Computed values

4H-silicon carbide, point defect Au_Si, 4H crystal, h site of the Si sublattice, uncharged defects, spin 2S = 3, n_def = 1×10²⁰ cm⁻³, mean over all directions
functional: HSE06 (partly with r2SCAN force constants) + T-matrix and Boltzmann transport
remark: the same calculation in r2SCAN missed its lab check; leaves out scattering by the defect's spin or reorientation; from a small supercell, whose images affect the defect strongly
lattice thermal conductivity reduction at 300 K: 70 %
added lattice thermal resistivity Δ(1/κ_L) at 300 K: 4.9 m K/kW